Calculated properties

[DFT-r2SCAN] monoclinic HfO2 (P21/c), interstitial B, in its lowest form at each charge (remark: not checked against measurements): V_rel (q = -1, EF = VBM) = 4.2 Å3, relaxation volume for q = -1, EF at the CBM = 3.4 Å3, slope of defect formation energy vs. (001) biaxial tensile strain, charge state -1, Fermi level at VBM = -222 meV/%, rate of change of formation energy with axial tensile strain, stress applied along [100] only, charge -1, electron chemical potential at the valence band maximum = -41 meV/%
[HISS] C_O near the a-Al2O3/a-InGaZnO4 interface, 6.3 Å into the amorphous InGaZnO4 from interface 2 (remark: one site in one model; shallow levels aren't counted; includes a wider rearrangement of the stack): lowest-formation-energy charge state across the whole amorphous InGaZnO4 band gap = 4 e
[transition-state theory on r2SCAN+rVV10] clean (110) surface of tungsten, bis(ethylbenzene)molybdenum adsorbed on a full inhibitor layer of butanethiol (bound by BuSH → C4H9* + S* + ½ H2; 2.7 per nm²), less one molecule per cell,, 1.48 nm² cell (remark: not checked against measurements; a structure isn't fully relaxed; with estimated vibrations): activation energy of non-dissociative desorption at 250 °C (Arrhenius) = 1.12 eV, lg(A/s⁻¹) for desorption of the undissociated molecule, T = 250 °C = 18.4, log10 of the rate coefficient for molecular desorption in s⁻¹ at 150 °C = 5.1, log10 of the rate coefficient for molecular desorption in s⁻¹ at 250 °C = 7.7, log10 of the rate coefficient for molecular desorption in s⁻¹ at 350 °C = 9.4
[harmonic transition-state theory on RPBE//rev-vdW-DF2] reaction CCCC* → 2 C2* on Al-terminated γ-TiAl(110): log10 of the forward rate coefficient in s⁻¹ at 200 °C = 4.3, log10 of the forward rate coefficient in s⁻¹ at 300 °C = 5.9, log10 of the forward rate coefficient in s⁻¹ at 400 °C = 7.1, lg(k_rev/s⁻¹) at 300 °C, site-normalised, unit coverages = 6.9
[LAK on r2SCAN geometries] low-density a-InGaZnO4 model with ρ = 5.24 g·cm⁻³, Ga atom (bonded to 4 O; 2.82 Å from the defect) at an O vacancy (charge 0; the missing O was bonded to 1 In, 1 Ga and 1 Zn; nearest metals Zn at 1.7 Å, In at 1.7 Å, Ga at 2.8 Å, In at 3.1 Å and Ga at 3.3 Å) (remark: such values missed their lab check; a learned potential made the glass): ⁷¹Ga C_Q = 19.9 MHz
[DFT-r2SCAN] amorphous In-Ga-Zn oxide (In:Ga:Zn = 5:1:6), Zn atom (bonded to 4 O; 3.35 Å from the defect) at an O vacancy (charge +2; the missing O was bonded to 3 In; nearest metals In at 2.3 Å, In at 2.5 Å, In at 3.0 Å, In at 3.2 Å and In at 3.3 Å) (remark: such values missed their lab check; a learned potential made the glass; includes a lasting rearrangement of the glass): ⁶⁷Zn quadrupole coupling constant (C_Q) = 19.9 MHz, quadrupole asymmetry parameter η = 0.53
[DFT-r2SCAN] weberite-type Ag2Te2O7, r2SCAN structure, axes a < c < b (remark: its Fermi surface is small, so slight doping could change this greatly; it has a gap, or nearly one, in some functional, so may be no metal): vF (Fermi-surface average) = 1.88 ×10⁵ m/s
[rev-vdW-DF2] reaction Ru(MeCp)2(g) + 5/2 (CH3)3CNH2(g) → Ru(s) + 39/4 C2H4(g) + 5/2 HCN(g) (remark: this method missed its lab check, putting depositions too far uphill): electronic reaction energy ΔEr = 11.61 eV, Gibbs free energy change at 200 °C for gaseous reactants and products each at 1 bar = 3.71 eV, Gibbs free energy change at 300 °C for gaseous reactants and products each at 1 bar = 2.26 eV, Gibbs free energy change at 400 °C for gaseous reactants and products each at 1 bar = 0.82 eV
[LAK on r2SCAN geometries] amorphous Ga-Zn mixed oxide with a molar Ga-to-Zn ratio of 1:2, Ga atom (with a share of the trapped electrons; neighbours O at 1.89, 1.91 and 1.96 Å; nearest metal Zn at 2.38 Å; 5.68 Å from the defect) at interstitial H (charge -1; as a hydroxyl; nearest metals Zn at 2.4 Å, Ga at 2.5 Å, Zn at 2.5 Å, Zn at 2.5 Å and Ga at 3.0 Å) (remark: such values missed their lab check; a learned potential made the glass; metals trap two of the electrons, and in HSE06 such forms are almost never as stable as charge +1): ⁷¹Ga C_Q = -19.9 MHz, quadrupole asymmetry parameter η = 0.39
[r2SCAN-D4//ωB97X-D3(BJ)] gas-phase dissociation Ni(CO)2(thf) → Ni(CO)(thf) + CO, thf: tetrahydrofuran (remark: not checked against measurements): bond dissociation energy at 0 K = 1.71 eV
[transition-state theory on HSE06-D3(BJ)//r2SCAN+rVV10] β-Si3N4(0001) with 6.0 OH/nm² and 6.0 NH/nm², reaction O-H* + HfCp(NMe2)3 → O-Hf(NMe2)3* + CpH (HfCp(NMe2)3 = (cyclopentadienyl)tris(dimethylamido)hafnium), 1.50 nm² cell, gas at 10 Pa (remark: r2SCAN+rVV10 missed its lab check on sticking probabilities; an approximate top, which may be no true saddle; the slab has a lower form; with estimated vibrations): lg(r_net / s⁻¹) per site, competing pathways excluded, T = 150 °C = -8.7, lg(r_net / s⁻¹) per site, competing pathways excluded, T = 250 °C = -7.8, lg(r_net / s⁻¹) per site, competing pathways excluded, T = 350 °C = -7.2, lg(r_net / s⁻¹) per site, competing pathways excluded, T = 450 °C = -6.8
[B2GP-PLYP-D3(BJ)//ωB97X-D3(BJ)] gas-phase dissociative ionization e⁻ + MoCp2(NH2) → MoCp(NH2) + Cp⁺ + 2 e⁻ (remark: not checked against measurements): reaction threshold energy from thermochemistry at 0 K = 11.92 eV